Ga5As2Sb3 (No. 160) by DFT-PBEsol => mean atomic volume 26 Å³ per atom
Ga2Al2SnO8 (No. 12) by DFT-PBEsol => computed lowest direct bandgap 2.786 eV
HfZrS4 (No. 164) by LDA (VWN) => computed lowest direct bandgap 1.310 eV
Rh4SiAs (No. 166) by r²SCAN+rVV10 (remark: doubtful: it includes the strain energy of another functional's geometry) => E_form -0.6 eV per atom
BaSrHf2O6 (No. 44) by DFT-PBEsol => electron band mass 0.58 m_0
Sn3GePb2 (No. 44) by PET-MAD-S 1.6 (machine-learned potential) => mean atomic volume 35 Å³ per atom
Tl2InI3 (Cmmm) by DFT (LDA) => electron band mass 0.25 m_0
Hg5Se4Te (No. 119), -3% uniaxial strain along [001] by DFT-PBEsol => energy relative to the unstrained structure 1.704 meV per atom, uniaxial stress (tension positive) -0.583 GPa